Calculated properties

1. rock-salt strontium sulfide(001) surface (Fm$\bar{3}$m), 17.9-Å-thick slab: PW91 (remark: doubtful: it includes the strain energy of another functional's geometry) surface energy σ 0.37 J/m2
2. Al5P2As3 (R3m), (11-20) surface, 5.9 Å film: r²SCAN surface energy σ 0.97 J/m2
3. cubic ordered Ni$_{2}$Si$_{0.5}$Ge$_{0.5}$O$_{4}$ (F$\bar{4}$3m): GGA-PBEsol mean atomic volume 9.5 Å³ per atom
4. orthorhombic ordered Hf$_{0.5}$Zr$_{0.5}$O$_{2}$ (Pban), hafnium-site indium, 1 of 4 replaced: WC (remark: doubtful: it includes the strain energy of another functional's geometry) ΔE$_{sub}$ 8.06 eV
5. monoclinic GaAl$_{5}$P$_{2}$As$_{3}$Sb (Cm): r²SCAN mean atomic volume 23.0 Å³ per atom
6. orthorhombic TaPb$_{2}$ScO$_{6}$ (Amm2), lead-site copper, 1 of 8 replaced: GGA-PBEsol ΔE$_{sub}$ 2.87 eV
7. monoclinic ordered Ga$_{0.6}$Al$_{0.4}$P$_{0.6}$As$_{0.4}$ (Cm), aluminum-site germanium (next to 1 As and 3 P), 1 of 6 replaced: r²SCAN lattice parameter a 12.97 Å, unit cell dimension b 3.937 Å, length of lattice vector c 9.638 Å, average distance from the dopant site to its 4 nearest neighbors 2.446 Å, change in average atomic volume 0.523 %
8. SrCo2As2 (I4/mmm), (101) surface, 7.4 Å film: optB88-vdW workfunction 3.80 eV